DFT results

formula & symmetry & case & method & result \\
\hline
3C-gallium monophosphide & - & tellurium dopant on a phosphorus site (Te_P) & r2SCAN & net atomic charge of Te from Bader analysis, defect charge state +1 -0.54 e \\
γ-InSe & R3m & Te on Se's site, on the 3a site with 3 In neighbours at a mean 2.65 Å & r²SCAN+rVV10 & net atomic charge of Te from Bader analysis, defect charge state 0 -0.51 e \\
cubic ordered InAs₀.₂₅P₀.₇₅ & P4̄3m & tellurium dopant on a phosphorus site (Te_P), an ordered alloy & r²SCAN+rVV10 & net atomic charge of Te from Bader analysis, defect charge state +1 -0.65 e \\